{"formula": "(010)-oriented Al2 In2 P1 Sb3 surface", "sg": "Cm", "case": "10.9 Å slab", "xc": "r2SCAN meta-GGA", "conduction band minimum below the vacuum level [eV]": 4.09}
{"formula": "Al5 As1 P2 Sb2", "sg": "R3m", "xc": "GAM", "remark": "doubtful: it includes the strain energy of another functional's geometry", "formation enthalpy [eV/atom]": 0.27}
{"formula": "(112̄0)-oriented Ni4 Pd1 Pt2 surface", "sg": "R3m", "case": "4.0 Å slab", "xc": "EAM (force field)", "surface energy [J m-2]": 2.19}
{"formula": "(110)-oriented half-Heusler NiMnSb surface", "case": "6.2 Å slab", "xc": "DFT (PBEsol)", "density of electronic states g(E) within roughly 0.2 eV on either side of the Fermi level [states/eV per atom]": 0.403, "spin polarisation near the Fermi level [%]": 32.86, "maximum local spin moment [μB]": 3.761}
{"formula": "Ti3CoS6", "sg": "R-3", "case": "(11-20) surface, 11.5 Å film", "xc": "SevenNet-0 (machine-learned potential)", "surface energy [J m-2]": 0.51}
{"formula": "Ga1 In1 Rh4 Ti1 Zn1", "sg": "I4̄m2", "xc": "DFT (PBEsol)", "density of electronic states g(E) within roughly 0.4 eV on either side of the Fermi level [states/eV per atom]": 0.386, "enthalpy of mixing ΔH_mix from the P4/mmm end members TiRh₄Zn₂Ga and TiRh₄In₂Ga [meV per atom]": 2.043}
{"formula": "Ir1 S4 Sn1", "sg": "C2/m", "case": "2D slab, number of layers: 1", "xc": "rVV10", "cleavage energy Ecl [J m-2]": 0.47}
{"formula": "Cd2 Mg2 Se1 Te3", "sg": "C2", "xc": "HSE06 hybrid DFT", "mass density [g/cc]": 4.671, "mean distance to the closest neighbouring atom [Å]": 2.693, "lattice parameter along the a axis [Å]": 14.30, "b-axis length [Å]": 6.391, "length of lattice vector c [Å]": 6.393, "angle β between the conventional lattice vectors a and c [deg]": 116.5}
{"formula": "Cs1 Ga1 P1", "sg": "Immm", "case": "Ge_P, 1-in-10 replacement", "xc": "HSE03", "density of electronic states g(E) within roughly 0.4 eV on either side of the Fermi level [states/eV per atom]": 0.194}
{"formula": "Co8 Ge1", "sg": "I4/mmm", "xc": "r2SCAN meta-GGA", "lattice parameter along the a axis [Å]": 7.516, "length of lattice vector c [Å]": 3.550}
{"formula": "Mn1 P2 Ti6", "sg": "P31m", "case": "titanium-site vanadium (12-fold site), 1-in-18 replacement", "xc": "DFT (PBEsol)", "substitutional energy [eV]": 0.06}
{"formula": "H1 Hf1 I1 Te1", "sg": "R3m", "case": "neutral I_Te, supercell size: 28 atoms, reference: pure elements", "xc": "r²SCAN+D3(BJ)-ATM", "defect formation energy [eV]": 0.75}
{"formula": "Bi2 Ca1 Zn2", "sg": "P3̄m1", "xc": "vdW-DF3-opt2", "remark": "doubtful: it includes the strain energy of another functional's geometry", "formation enthalpy [eV/atom]": -0.30}
{"formula": "(112̄0)-oriented As4 Ga4 In1 N1 surface", "sg": "R3m", "case": "3.9 Å slab", "xc": "HSE06 hybrid DFT", "calculated minimum direct band gap [eV]": 2.683}
{"formula": "cinnabar-type CdTe", "sg": "P3121", "experiment": "CdTe (F-43m): band gap 1.49 eV (300 K)", "xc": "r²SCAN0", "calculated largest gap near EF [eV]": 1.756, "calculated energy gap between occupied and unoccupied states [eV]": 1.756}
{"formula": "Co1 In1 La5", "sg": "P4/mmm", "xc": "DFT (PBEsol)", "atomic volume [Å³ per atom]": 28.1}
{"formula": "In6 Pt7 Rh1 Sc2", "sg": "Pm", "xc": "r2SCAN meta-GGA", "atomic volume [Å³ per atom]": 17.5}
{"formula": "Y6Ru5Ag", "case": "(001) film, about 7 Å thick ({110} on the underlying cubic axes), with Os for the outermost Ru", "xc": "r2SCAN meta-GGA", "work function φ [eV]": 3.86}
{"formula": "Co1 Fe3 Nb2", "sg": "R3̄m", "case": "Ru_Fe, 1-in-12 replacement", "xc": "HSE06 hybrid DFT", "remark": "doubtful", "substitutional energy [eV]": -0.70}
{"formula": "Sc2CoSi2", "sg": "C2/m", "xc": "DFT-LDA", "density of electronic states g(E) within roughly 0.4 eV on either side of the Fermi level [states/eV per atom]": 0.711}
{"formula": "(110)-oriented Sn1 Ti3 surface", "sg": "Cmcm", "case": "10.0 Å slab", "xc": "HSEsol", "density of electronic states g(E) within roughly 0.2 eV on either side of the Fermi level [states/eV per atom]": 0.637}
{"formula": "Al4 Cu1 Ni3", "sg": "Im3̄m", "case": "neutral Oᵢ, supercell size: 32 atoms, reference: pure elements", "xc": "r2SCAN meta-GGA", "defect formation energy [eV]": -0.72}
{"formula": "(100)-oriented Pd1 Rh3 surface", "sg": "I4/mmm", "case": "5.7 Å slab", "xc": "r2SCAN meta-GGA", "mean distance to the closest neighbouring atom [Å]": 2.646, "slab thickness between the outermost nuclei [Å]": 3.824, "minimum nearest-neighbour distance [Å]": 2.623}
{"formula": "Ag1 Ni1 S4", "sg": "P2/c", "case": "neutral S_Ni, cell size N_atoms = 24", "xc": "DFT-LDA", "density of electronic states g(E) within roughly 0.4 eV on either side of the Fermi level [states/eV per atom]": 0.520}
{"formula": "Cr1 Fr1 Se2", "sg": "R3̄m", "xc": "HSE06 hybrid DFT", "conduction-band effective mass [m_e]": 0.33}
{"formula": "(110)-oriented Mg1 Pd8 surface", "sg": "I4/mmm", "case": "11.7 Å slab", "xc": "SCAN+rVV10", "density of electronic states g(E) within roughly 0.2 eV on either side of the Fermi level [states/eV per atom]": 1.190}
{"formula": "Pb2SeTe", "sg": "I41/amd", "case": "(100) surface, 9.4 Å film", "xc": "DFT-LDA", "conduction band minimum below the vacuum level [eV]": 3.99}
{"formula": "(110)-oriented Ag1 Bi1 In1 surface", "sg": "F4̄3m", "case": "12.0 Å slab", "xc": "DFT (PBEsol)", "work function φ [eV]": 4.26}
{"formula": "Zn4STe3", "sg": "I-42m", "case": "(100) surface, 5.9 Å film", "xc": "PET-MAD-S 1.6 (machine-learned potential)", "surface energy [J m-2]": 0.28}
{"formula": "Al3 Cu4 Ga1 Y2", "sg": "Amm2", "xc": "PET-OMAD-S (machine-learned potential)", "VRH shear modulus G [GPa]": 19.41, "Young's modulus (Voigt–Reuss–Hill average) [GPa]": 54.19, "highest Γ-point phonon frequency of the simulation cell [1/cm]": 356.8, "ν_VRH": 0.396, "longitudinal wave speed cL in a polycrystal [km/s]": 4.438, "transverse elastic wave velocity in the polycrystal [km/s]": 1.841}
{"formula": "Sr2CdO3", "sg": "P-3m1", "case": "(10-10) surface, 12.3 Å film", "xc": "MS-B86bl", "remark": "doubtful: it includes the strain energy of another functional's geometry", "surface energy [J m-2]": 1.13}
{"formula": "(101)-oriented Cu1 Rh5 surface", "sg": "P4/mmm", "case": "10.4 Å slab", "xc": "PET-OMat-S (machine-learned potential)", "surface energy [J m-2]": 2.18}